Within PET-OMat-S (machine-learned potential), a vanadium dopant on a Co site (6-fold site) in Hf4Co7Ge6 [No. 229] (site fraction 1/14) is found to have a substitution energy of 0.39 eV. Within r2SCAN meta-GGA, a Ru dopant on a Bi site (Ru_{Bi}) (site 2 of 2) in β-BiTaO4 (site fraction 1/4) is found to have a substitution energy of 2.83 eV. Zr substituting for Hf in HfTi4C5 [R-3m] (1 in 4) was studied in r2SCAN meta-GGA, where its substitution energy equals 0.30 eV. Within HSE06 hybrid DFT, a P dopant on a S site (P_{S}) (4-fold site) in V3S4 [No. 176] (site fraction 1/16) is found to have a substitution energy of 1.39 eV. Within AM05, an In dopant on a Sn site (In_{Sn}) in Y3SnC [No. 221] (site fraction 1/8) (remark: doubtful: it includes the strain energy of another functional's geometry) is found to have a substitution energy of 0.47 eV. An Al dopant on a B site (Al_{B}) (site 1 of 2) in beta-SnB4O7 (site fraction 1/16) was studied in MS-B86bl (remark: doubtful: it includes the strain energy of another functional's geometry), where its substitution energy equals -0.74 eV. Within r2SCAN meta-GGA, a Ga dopant on a Co site (Ga_{Co}) in Mn2CoGe [No. 216] (site fraction 1/8) (remark: doubtful: the cells may be in different spin or electronic states, so their differences needn't come from the stated change) is found to have a substitution energy of -1.30 eV. An In dopant on a Ti site (In_{Ti}) (site 2 of 2) in beta-Bi2Ti4O11 (site fraction 1/8) was studied in AM05 (remark: doubtful: it includes the strain energy of another functional's geometry), where its substitution energy equals 6.50 eV. A Sn dopant on an Al site (Sn_{Al}) in cubic Laves phase LaAl2 [No. 227] (site fraction 1/32) was studied in DFT (PBEsol), where its substitution energy equals -0.26 eV. An Ag dopant on a Ni site (Ag_{Ni}) (site 2 of 3) in Ba6Ni5O15 [No. 155] (site fraction 1/5) was studied in AM05 (remark: doubtful: it includes the strain energy of another functional's geometry), where its substitution energy equals 3.31 eV. A Si dopant on an In site (Si_{In}) in Sc6In2O [No. 225] (site fraction 1/8) was studied in r2SCAN+SOC (remark: doubtful: it includes the strain energy of another functional's geometry), where its substitution energy equals 0.08 eV. Within HSE06 hybrid DFT, a Ni dopant on a Pt site (Ni_{Pt}) (next to 5 Ag and 3 Pt) in Sr2Pt5Ag5 [No. 47] (site fraction 1/10) (remark: doubtful: it includes the strain energy of another functional's geometry) is found to have a substitution energy of 1.08 eV. An In dopant on an Al site (In_{Al}) in W2MoAl [No. 131] (site fraction 1/8) was studied in DFT (PBEsol), where its substitution energy equals 1.74 eV. Within BEEF-vdW, a Cl dopant on a Se site (Cl_{Se}) (site 2 of 2) in Mg2Cd2Se3Te [No. 5] (site fraction 1/12) (remark: doubtful: it includes the strain energy of another functional's geometry) is found to have a substitution energy of 0.31 eV. Cl substituting for F (site 1 of 3) in a sheet of In3SeF7 (1 in 21) was studied in DFT (PBEsol), where its substitution energy equals 1.39 eV. Within DFT (PBEsol), a Ba dopant on a K site (Ba_{K}) in ordered Cs0.5K0.5O [No. 15] (site fraction 1/8) is found to have a substitution energy of -0.43 eV.